DFT results

* Cu2O(100) model of Cu native oxide (5.6 bridging OH nm⁻²) compared with the methylated amorphous SiO2 model of SiOCH (2.8 Si-CH3 nm⁻², 1.4 OH nm⁻²), initial uptake of bis(ethylcyclopentadienyl)ruthenium after the inhibitor (dimethylamino)trimethylsilane (100 Pa; a full layer wherever it stays), under 10 Pa of precursor: transition-state theory on r2SCAN+rVV10 (no better than guessing on published processes) (remark: this method missed its lab check on sticking probabilities; first steps on ideal surfaces, not a film's selectivity; one patch of a glass that a learned potential made; the slab may have a lower form; this approach missed its lab check on selectivity; uptake on oxidised Cu is rough) log10 of the uptake rate on oxidised Cu over that on SiOCH (150 °C) -8.2, log10 of the uptake rate on oxidised Cu over that on SiOCH (250 °C) -7.0, log10 of the uptake rate on oxidised Cu over that on SiOCH (350 °C) -5.9